First-principles data

HSE06 hybrid DFT run on Ba2Gd(BO3)2Cl(001) (P21/m, #11), outermost layer Ba, subsurface Cl, from the bulk band edges finished: EA = -0.2 eV
HSE06 hybrid DFT run on MgCuP(001) (Pnma, #62), outermost layer Mg, subsurface P, from the bulk band edges finished: EA = 3.0 eV
HSE06 hybrid DFT run on AgCuHgGeS4(001) (I-4, #82), outermost layer half a plane of AgCu, subsurface 2 S, from the bulk band edges finished: EA = 4.4 eV
HSE06 hybrid DFT run on CaFeF5(10-4) (P21/c, #14), outermost layer half a plane of F, subsurface half a plane of CaFeF, half a plane of F and 2 F, from the bulk band edges finished: EA = 4.0 eV
HSE06 hybrid DFT run on Ba2VS4(10-1) (P21/m, #11), outermost layer Ba, subsurface S, from the bulk band edges finished: EA = 2.4 eV
r2SCAN+rVV10 run on CsFe2Se3(010) (Cmcm, #63), outermost layer Cs, subsurface Se, from the bulk band edges finished: EA = 3.4 eV
r2SCAN meta-GGA run on Y3GaS6(110) (Cmc21, #36), outermost layer S, subsurface Y, S and S, from the bulk band edges finished: EA = 3.6 eV
HSE06 hybrid DFT run on 2H beta-gallium selenide(0001), outermost layer Se, subsurface Ga, from the bulk band edges finished: EA = 3.6 eV [experimental value: GaSe (phase not stated): electron affinity = 3.35 eV]
r2SCAN meta-GGA run on Sr2VN3(021) (C2/c, #15), outermost layer Sr, subsurface N, Sr (out of SrN), N (out of SrN), V, N and SrN, from the bulk band edges finished: EA = 0.8 eV
HSE06 hybrid DFT run on SrSiTeO6(0001) (P312, #149), outermost layer half a plane of Sr, subsurface 3 O, from the bulk band edges finished: EA = -0.2 eV
HSE06 hybrid DFT run on Ba2Ti6O13 (C2/m), (001) surface, ending in O over Ti (out of BaTi) and O, from the bulk band edges finished: EA = 2.1 eV
HSE06 hybrid DFT run on KTlO2 (R-3m), (10-11) surface, ending in half a plane of K over O, from the bulk band edges finished: EA = 2.6 eV
r2SCAN meta-GGA run on Sr3CaCu4O8(001) (Pmmm, #47), outermost layer SrO, subsurface CuO, SrO, CuO and CaO, from the bulk band edges finished: EA = 2.5 eV
HSE06 hybrid DFT run on LaLuO3 (lanthanum lutetium oxide) (Pnma, #62), (100)-oriented surface, outermost layer 2 O, subsurface LaO, from the bulk band edges finished: EA = 0.1 eV
r2SCAN meta-GGA run on Ba2Nd2Cu2Ti2O11 (P4/mmm), (112) surface, ending in Cu over O (out of TiO2), half a plane of Ba2O2, 2 O, TiO (out of TiO2) and Nd2O, from the bulk band edges (remark: 4f levels left out) finished: EA = 4.2 eV
r2SCAN meta-GGA run on BiCuOSe (bismuth copper oxyselenide) (P4/nmm, #129), (102)-oriented surface, outermost layer CuO, subsurface Se, from the bulk band edges finished: EA = 3.9 eV